Computed values

crystal & system & functional & remark & reaction energy before product desorption, relative to the separated reactants [eV] \\
\hline
a-HfO2 with a surface OH coverage of 6.7 per nm² & reaction [C6H5FN]* + HfCl4 → Cl* + [C6H5FN]HfCl3 at a full inhibitor layer of FC6H4NH2 (bound by FC6H4NH2 + OH* → C6H5NF* + H2O; 3.3 per nm²), 1.19 nm² periodic slab model & r2SCAN+rVV10 & not checked against measurements; in the adsorbed product the ligand only bridges to the surface; one patch of a glass that a learned potential made & -0.52 \\